Simulation summary

ZnO(0001) (wurtzite, hydroxylated, 5.6 bridging OH/nm²), surface Zn atom (bonded to 4 O; 1.3 Å below the adsorbate-free surface's top heavy atom) beside intact adsorbed trisilylamine, surface coverage 0.92 nm⁻² | r2SCAN ΔSCF on r2SCAN+rVV10 geometries (remark: its lab check passed, but had no case like this; the slab has an unscreened polarization field; the slab's own field lowers the top's lines by roughly 0.2 eV against the substrate's; its calibration, in a metal, may not carry over; at best metastable, as a reacted form is lower; a bond of the surface opens) | EB(Zn 2p3/2) (adsorbate-free surface E_vac = 0, calibrated to one experimental line): 1024.32 eV
bare InAs (110) substrate, Zn atom (in C2H5Zn; bonded to C, and to As of the surface) of the adsorbed product of the step ZnEt2 → ZnEt* + Et*, surface coverage 0.64 nm⁻² | r2SCAN ΔSCF on r2SCAN+rVV10 geometries (remark: its lab check passed, but had no case like this; its calibration, in a metal, may not carry over; the product may have lower forms) | EB(Zn 2p3/2) (adsorbate-free surface E_vac = 0, calibrated to one experimental line): 1027.28 eV